Simulation summary

r²SCAN-D4/SMD//B3LYP-D4 with no outer waters run on aqueous conversion of [YF2(OH)(H2O)4] (capped octahedral, singlet) to [YF2(OH)(H2O)2] (trigonal bipyramidal, singlet), reaction balanced with liquid water (remark: not checked against measurements) finished: standard free energy change ΔG° at 25 °C = 11.7 kJ/mol
PBE0-D3(BJ)/SMD//B3LYP-D4 with no outer waters run on aqueous conversion of [Zn(C3H2O4)(H2O)4] (octahedral, singlet, ligand bound by 2 carboxyl O) to [Zn(C3H2O4)(H2O)3] (trigonal bipyramidal, singlet, ligand bound by 2 carboxyl O), balanced by liquid water; ligand, in any protonation state: malonate (remark: not checked against measurements) finished: standard free energy change ΔG° at 25 °C = -1.1 kJ/mol
ωB97M-V/SMD//B3LYP-D4 with no outer waters run on aqueous conversion of [Cu(C2H3O2)2(H2O)3] (square pyramidal, doublet, ligand bound by 2 carboxyl O) to [Cu(C2H3O2)2(H2O)2] (square pyramidal, doublet, ligand bound by 3 carboxyl O), balanced by liquid water; ligand, in any protonation state: acetate (remark: not checked against measurements) finished: standard free energy change ΔG° at 25 °C = -2.6 kJ/mol
PBE0-D3(BJ)/SMD//B3LYP-D4 with no outer waters run on aqueous conversion of [Ti(HCO3)(OH)3(H2O)2] (distorted octahedral, singlet, ligand bound by 1 O, protonated at O) to [Ti(CO3)(OH)2(H2O)2] (octahedral, singlet, ligand bound by 2 O), balanced by liquid water; ligand, in any protonation state: carbonate (remark: not checked against measurements) finished: standard free energy change ΔG° at 25 °C = -4.3 kJ/mol
PBE0-D3(BJ)/SMD//B3LYP-D4 with no outer waters run on aqueous-phase transformation of the distorted octahedral complex [NbOF2(OH)(H2O)2] into the trigonal bipyramidal complex [NbOF2(OH)(H2O)] (both singlets), reaction balanced with liquid water (remark: not checked against measurements) finished: standard free energy change ΔG° at 25 °C = 10.9 kJ/mol
ωB97M-V/SMD//B3LYP-D4 with no outer waters run on coordination change from octahedral [GeF5(H2O)]⁻ to trigonal bipyramidal [GeF5]⁻ in aqueous medium (spin multiplicity 1 for both), reaction balanced with liquid water (remark: not checked against measurements) finished: standard free energy change ΔG° at 25 °C = 17.4 kJ/mol
r²SCAN-D4/SMD//B3LYP-D4 with no outer waters run on aqueous conversion of [TaO(C2H4NO2)2(OH)(H2O)] (distorted pentagonal bipyramidal, singlet, ligand bound by 2 amine N and 2 carboxyl O) to [TaO(C2H4NO2)(C2H5NO2)(OH)2] (octahedral, singlet, ligand bound by 1 amine N and 2 carboxyl O, protonated at amine N), balanced by liquid water; ligand, in any protonation state: glycinate (remark: not checked against measurements) finished: standard free energy change ΔG° at 25 °C = 3.9 kJ/mol
ωB97M-V/SMD//B3LYP-D4 with 12 explicit outer waters and a learned potential's vibrations run on the aqueous conversion of [TiOF(OH)3]²⁻ (trigonal bipyramidal, singlet) to [TiOF(OH)3(H2O)]²⁻ (octahedral, singlet), balanced by liquid water (remark: not checked against measurements; unsure by about 10 kJ/mol) finished: standard free energy change ΔG° at 25 °C = 19.0 kJ/mol